First-principles data

formula & symmetry & theory & formation energy per atom [eV/atom] \\
\hline
Fr2AgAmCl6 & Fm-3m & r2SCAN+rVV10 & -2.06 \\
Co4Ir5 & I4/mmm & r2SCAN & 0.09 \\